Simulation summary

monoclinic NiV2S6 (C2/m) by r2SCAN+rVV10 => C46 -3.4 GPa